DFT results

thortveitite-type Sc$_2$Ge$_2$O$_7$ in C2/m, W$_{\mathrm{Sc}}$ defect, 1/8 substitution
functional: r²SCAN+rVV10
total spin moment per cell: 3 μ_B
largest single-site spin moment (m$_{max}$): 1.638 μ_B

(010)-oriented GaAl$_2$As$_3$ surface in Pmn2$_1$, d$_{slab}$ = 12.1 Å
functional: HISS
ionization potential: 5.8 eV

NiAs-type AlAs in P6$_3$/mmc, Li$_{\mathrm{Al}}$ defect, 1/18 substitution
functional: r2SCAN meta-GGA
remark: doubtful
density of states N(E) averaged over approximately E$_F$ ± 0.4 eV: 0.300 states/eV per atom

(001)-oriented Zr$_2$IrP surface in P2$_1$/m, d$_{slab}$ = 14.1 Å
functional: BEEF-vdW
density of states N(E) averaged over approximately E$_F$ ± 0.2 eV: 0.789 states/eV per atom

A15 Mo3Pt in Pm-3n, As substituting for Pt, 12.5% As
functional: r2SCAN meta-GGA
lattice parameter along the a axis: 4.979 angstrom
average distance from the dopant site to its 12 nearest neighbors: 2.762 angstrom
relative variation of the volume per atom: -0.377 %

MoSi2-type Au$_2$Al in I4/mmm, Li$_{\mathrm{Al}}$ defect, 1/9 substitution
functional: DFT (PBEsol)
density of states N(E) averaged over approximately E$_F$ ± 0.4 eV: 0.240 states/eV per atom

BaW$_4$O$_{12}$ in Im$\bar{3}$m, N$_{\mathrm{O}}$ defect, 1/24 substitution
functional: r2SCAN meta-GGA
density of states N(E) averaged over approximately E$_F$ ± 0.4 eV: 0.140 states/eV per atom

Ba$_2$Au$_3$ in R$\bar{3}$m, O$_{\mathrm{i}}$[0] defect, calculated in a cell of 35 atoms
functional: TM
density of states N(E) averaged over approximately E$_F$ ± 0.4 eV: 0.483 states/eV per atom

ordered W$_{0.5}$Mo$_{0.5}$S$_{0.25}$Se$_{1.75}$ in P3m1
functional: r2SCAN meta-GGA
calculated widest DOS gap near the Fermi level E$_F$: 0.603 eV
calculated energy separation between the highest filled and lowest empty states: 0.603 eV

Sr$_2$CrO$_3$ in Immm
functional: DFT (PBEsol)
remark: doubtful
V/N: 14 A^3/atom

YbPdPb in P$\bar{6}$2m
functional: HSE06 hybrid DFT
calculated energy band gap: 0.0 eV

V$_6$SiC$_3$ in P2$_1$/m, neutral vanadium-on-silicon antisite, vs. pure elements, 40 atoms/cell
functional: PET-MAD-S 1.6 (machine-learned potential)
formation enthalpy: 2.2 eV

CuZn$_2$AlTe$_4$ in I$\bar{4}$2m, Sn$_{\mathrm{Al}}$ defect, 1/5 substitution
functional: r²SCAN+rVV10
total spin moment per cell: 1 μ_B
largest single-site spin moment (m$_{max}$): 0.131 μ_B

MnFeGe in Pmmn
functional: PBEsol+DMFT
largest persistent d-electron local moment in the paramagnet: 3.026 μ_B
maximum equal-time d-shell moment: 3.299 μ_B

Mg$_3$Nb$_6$O$_{11}$ in P$\bar{3}$m1, Ti$_{\mathrm{Nb}}$ defect, 1/12 substitution
functional: HSE06 hybrid DFT
calculated widest DOS gap near the Fermi level E$_F$: 0.683 eV
calculated energy separation between the highest filled and lowest empty states: 0.000 eV

chalcopyrite ZnGeAs$_2$, Ti$_{\mathrm{Zn}}$ defect, 1/8 substitution
functional: HSE06 hybrid DFT
calculated widest DOS gap near the Fermi level E$_F$: 0.821 eV
calculated energy separation between the highest filled and lowest empty states: 0.821 eV
total spin moment per cell: 2 μ_B
largest single-site spin moment (m$_{max}$): 1.391 μ_B
lab value: undoped ZnGeAs2 (chalcopyrite, I-42d): band gap 1.15 eV (300 K)

KBaTa$_2$O$_6$ in Fm$\bar{3}$m, N$_{\mathrm{i}}$[0] defect, vs. pure elements, 30 atoms/cell
functional: DFT (PBEsol)
formation enthalpy: 3.0 eV

K4Ta3NbO12 in Im-3m, neutral O vacancy (next to 2 Ta), 40-atom cell
functional: DFT-LDA
total spin moment per cell: 0.001 μ_B
largest single-site spin moment (m$_{max}$): 0.000 μ_B

(110)-oriented vacancy-ordered double perovskite Cs$_2$ZrCl$_6$ surface, d$_{slab}$ = 14.6 Å
functional: DFT (PBEsol)
surface energy: 0.1 J m-2

WIr in P4/mmm, (110) surface, 11.7 Å film
functional: HSE06 hybrid DFT
remark: doubtful: it includes the strain energy of another functional's geometry
surface energy: 3.9 J m-2

(110)-oriented SrFe$_2$ZrO$_6$ surface in Pmn2$_1$, d$_{slab}$ = 8.8 Å
functional: HSE06 hybrid DFT
remark: not the ground state
largest single-site spin moment (m$_{max}$): 4.053 μ_B

(100)-oriented HfVGe surface in P4/nmm, d$_{slab}$ = 7.3 Å
functional: vdW-DF3-opt1
remark: doubtful: it includes the strain energy of another functional's geometry
surface energy: 2.7 J m-2

In$_4$Al$_2$P$_5$Sb in P1, Al$_{\mathrm{In}}$[0] defect (site 4 of 4), vs. pure elements, 48 atoms/cell
functional: r2SCAN meta-GGA
formation enthalpy: -0.6 eV

HgGa$_2$S$_2$Se$_2$ in P1, Cd$_{\mathrm{Hg}}$ defect, 1/5 substitution
functional: DD-r²SCANH
calculated widest DOS gap near the Fermi level E$_F$: 2.566 eV
calculated energy separation between the highest filled and lowest empty states: 2.566 eV